## amorphous HfO₂/amorphous SiO₂ heterostructure, Si atom (bonded to 4 O at 1.57 to 1.74 Å; 2.2 Å from the defect's centre; 1.6 Å into the amorphous SiO2 from the interface) at an O vacancy (charge +2; 3.1 Å into the amorphous SiO2 from the interface) in a stack
HSE06 ΔSCF results
remark: atoms' shifts narrowly missed their lab check; one small model of the interface; includes a wider rearrangement of the stack; the frozen core made Si's shifts 12% too large in test molecules; not converged with the cell's size
Si 2p binding energy shift with respect to the same atom without the defect: 0.32 eV

## O vacancy near the interface of SiO₂ on the polar faces of GaN, 2.5 Å into the amorphous SiO2 from interface 1, the Ga face, (0001), of GaN against SiO2, at a site bonded to 2 Si, Fermi level at the VBM of GaN, against O2 molecules
HISS results
remark: one site in one model; a lower state of another sort isn't counted; the defect moves or rebonds away from this site; a charge may be bound only by the small cell; not checked against measurements
E_f (q = +2): 1.36 eV